DFT results

1. P occupying Al sites at the coincidence-lattice interface of Al$_3$Sc(111) against Ti-terminated TiN(111), preferred site, area per solute 0.87 nm², surface cell ratio 1:4, relative rotation 0°, residual TiN strain -3.4% / -3.4%: r2SCAN (remark: an idealized interface, with no sites tried inside the TiN) nearest Ti neighbor distance of the P solute 2.57 angstrom, nearest Al neighbor distance of the P solute 2.77 angstrom, nearest Sc neighbor distance of the P solute 2.79 angstrom, P solute Voronoi volume 16.7 Å^3